Calculated properties

Q: What does LAK on r²SCAN geometries give for an O atom (bonded to 3 In; 3.83 Å from the defect) at interstitial H (charge -1; as H on metal; nearest metals Ga at 1.6 Å, In at 2.1 Å, In at 2.6 Å, In at 3.2 Å and In at 3.5 Å) in a-In-Ga-O (cation ratio In:Ga = 2:1) (remark: such values missed their lab check; a learned potential made the glass; usually not the lowest form at this charge)?
A: The ¹⁷O C_Q is 4.36 MHz.

Task: estimate the harmonic transition-state theory on RPBE//rev-vdW-DF2 result for H loss from AlH(CH₃)₂* to give Al(CH₃)₂* and H* on the Al-terminated (110) facet of Al₃Ti already carrying 8.6 Br adatoms per nm² (A = 1.4 nm²) (remark: the surface itself rearranges; the layer rearranges into a lower form than its reference; an adsorbed state may be short-lived; the layer has a lower arrangement that the search missed; counts from the reactant's rearranged layer; may include a further rebuilding of the surface; a lower path, on which other bonds change too, may exist).
Answer: log10 k_fwd (s⁻¹) at 200 °C 9.7, log10 k_fwd (s⁻¹) at 300 °C 10.2 and log10 k_fwd (s⁻¹) at 400 °C 10.6

Task: estimate the LDA on r²SCAN+rVV10 geometries result for an orthorhombic (Pca2_1) Hf₀.₅Zr₀.₅O₂(001) ferroelectric capacitor with Mo(110) electrodes at zero bias (8 cation planes thick, ordered alloy, bcc Mo strained to fit the film, abrupt single-domain model, polarization counted from cubic fluorite, with Ta in place of all the outermost cations and 1/2 O added for each outermost cation at its top interface) (remark: not checked against measurements; such voltages were far off in lab checks, mostly with the wrong sign).
Answer: (φ_n^top − φ_n^bottom)/e at zero displacement field 0.26 V

Q: What does ωB97M-V//ωB97X-D3(BJ) give for the gas-phase dissociative ionization e⁻ + Pt(MeCp)Me2(NH2) → Pt(MeCp)Me(NH2)⁺ + CH3 + 2 e⁻ (remark: not checked against measurements)?
A: The E_th (thermochemical, 0 K) is 8.18 eV.